Simulation summary

According to PBE+D3, a nanosheet of InAsS₄ (+2% equibiaxial in-plane strain) (remark: doubtful: the average over energy may be far from the value at the Fermi level itself, and can even change the other way) has a near-Fermi-level density of states (DOS, window half-width ≈ 0.2 eV) of 0.384 states/eV per atom.
At the rVV10 level, CrNbS4 [P-6m2] (-1.2% biaxial strain in the (0001) plane) (remark: doubtful) shows a near-Fermi-level density of states (DOS, window half-width ≈ 0.2 eV) of 0.455 states/eV per atom, a strain energy of 3.872 meV atom⁻¹ and a mean in-plane normal stress in the tension-positive convention of -2.835 GPa.
At the revPBE level, Ti₃Sn [Pm-3m, No. 221] shows a near-Fermi-level density of states (DOS, window half-width ≈ 0.2 eV) of 1.420 states/eV per atom and a mean Fermi velocity ⟨v_F⟩ of 1.799 10⁵ m/s.
At the DFT (PBEsol) level, CoCu₂Al₃ [Fmm2, No. 42] (P = 2.5 GPa) shows a near-Fermi-level density of states (DOS, window half-width ≈ 0.2 eV) of 0.485 states/eV per atom.
According to r2SCAN meta-GGA, In2Al2O3S3 [R3] (at 10 GPa) has a near-Fermi-level density of states (DOS, window half-width ≈ 0.2 eV) of 0.133 states/eV per atom.
At the r2SCAN meta-GGA level, Pt₃NiGeSi₃ [Pm, No. 6] (+3% [001] uniaxial strain, lateral dimensions fixed) shows a near-Fermi-level density of states (DOS, window half-width ≈ 0.2 eV) of 0.297 states/eV per atom, a strain energy of 10.46 meV atom⁻¹ and a longitudinal stress in uniaxial tension (+) or compression (−) of 7.283 GPa.
According to DFT-LDA, Ni3Al5 [P4/mmm] (+1% biaxial strain in the (001) plane) (remark: doubtful: the k-mesh, or the interpolation on it, may be too coarse) has a near-Fermi-level density of states (DOS, window half-width ≈ 0.2 eV) of 0.292 states/eV per atom.
At the AM05 level, PtNiSi2 [Pmn21] shows a near-Fermi-level density of states (DOS, window half-width ≈ 0.2 eV) of 0.270 states/eV per atom.
According to DFT-LDA, ZrReS3Te [P3m1] has a near-Fermi-level density of states (DOS, window half-width ≈ 0.2 eV) of 0.873 states/eV per atom.
At the DFT (PBEsol) level, MgPbF₆ [P4/mmm, No. 123] (P = 1.5 GPa) shows a near-Fermi-level density of states (DOS, window half-width ≈ 0.2 eV) of 0.319 states/eV per atom.
According to DFT-LDA, ordered NbAs₀.₂₅P₀.₇₅ [Cm, No. 8] (remark: doubtful) has a near-Fermi-level density of states (DOS, window half-width ≈ 0.2 eV) of 0.166 states/eV per atom.
At the DFT (PBE) level, Cr₃Si [Fm-3m, No. 225] ((110) in-plane biaxial strain of +1%) (remark: doubtful) shows a near-Fermi-level density of states (DOS, window half-width ≈ 0.2 eV) of 0.701 states/eV per atom, a mean Fermi velocity ⟨v_F⟩ of 2.473 10⁵ m/s, a spin polarization ratio near the Fermi energy of -42.12 %, a largest local magnetic moment (spin contribution) of 1.461 μ_B, a strain energy of 2.292 meV atom⁻¹ and a mean in-plane normal stress in the tension-positive convention of 3.229 GPa.
At the rev-vdW-DF2 level, SiTe₃S [Cm, No. 8] shows a near-Fermi-level density of states (DOS, window half-width ≈ 0.2 eV) of 0.310 states/eV per atom.
According to r2SCAN meta-GGA, PtB [P6₃/mmc, No. 194] (at the lattice parameters of LiB) has a near-Fermi-level density of states (DOS, window half-width ≈ 0.2 eV) of 0.337 states/eV per atom and a mean Fermi velocity ⟨v_F⟩ of 6.816 10⁵ m/s.
At the DFT (PBE) level, cubic Laves phase ZrZn₂ shows a near-Fermi-level density of states (DOS, window half-width ≈ 0.2 eV) of 1.270 states/eV per atom.
At the RPBE level, BaAg₃Ga₄ [P4/mmm, No. 123] (at the lattice parameters of BaCu₃Ga₄) shows a near-Fermi-level density of states (DOS, window half-width ≈ 0.2 eV) of 0.412 states/eV per atom.